When the (111) face of L12 Cu3Au [Pm-3m, cubic] is calculated with the study of adsorption in HSE06+D4 (starting from r²SCAN's structures), the adsorption energy of O by HSE06+D4 is 1.27 eV, the adsorption energy of OH by HSE06+D4 is 0.08 eV and the adsorption energy of O less that of OH by HSE06+D4 is 1.19 eV.
When La2MnTaO6 [P21/c, monoclinic] is calculated with DFT-r2SCAN, the shear modulus is 58 GPa and the Young's modulus is 156 GPa.
We ran DFT-r2SCAN on Cs2Nb5O8 [P4/mmm, tetragonal] and found that its shear modulus is 65 GPa and its Young's modulus is 158 GPa.
We ran DFT-r2SCAN on Ba4Ti8As8O3 [P4/mmm, tetragonal] and found that its net magnetic moment is 0.00 μB per atom.
We ran r²SCAN+rVV10 on CuMg2AlTe4 [Pc, monoclinic] and found that its volume is 30.1 Å³ per atom.
We ran DFT-r2SCAN on Ti11Mo5N15 [P4mm, tetragonal] and found that its formation energy is -1.48 eV per atom.
We ran DFT-r2SCAN on LiAu14Zn10In3 [P1] and found that its volume is 16.8 Å³ per atom.
When CoCrO4 [P622] is calculated with r²SCAN+U+rVV10, the exfoliation energy is 10.2 meV/Å².
When ScCuGe [P-62m, hexagonal] is calculated with DFT-r2SCAN, the bulk modulus is 114 GPa.
When ordered Mg0.5Cd0.5Te0.5S0.5 [I4/mmm, tetragonal] is calculated with DFT-r2SCAN, the bulk modulus is 24 GPa.
We ran DFT-r2SCAN on the (11-22) face of CuSb [P63/mmc, hexagonal] and found that its work function is 4.56 eV.
When TlCu2Se2 [I4/mmm] is calculated with DFT-r2SCAN, the density is 7.64 g/cm³, the energy above competing phases is -41 meV/atom, the cohesive energy is 3.30 eV/atom and the states at Fermi level is 0.44 per eV per atom.
We ran r²SCAN+rVV10 on Ca3Cu2O4Cl2 [I4/mmm, tetragonal] and found that its shear modulus is 53 GPa and its Young's modulus is 130 GPa.
When YNi2 [P6/mmm, hexagonal] is calculated with DFT (LDA), the shear modulus is 39 GPa and the Young's modulus is 107 GPa.
When AcTh3Ru4 [Pm, monoclinic] is calculated with DFT-r2SCAN, the formation energy is -0.39 eV per atom.
When BiCu16Zn7AlSi7Te32 [Cm, monoclinic] is calculated with HSEsol, the formation energy is -0.28 eV per atom.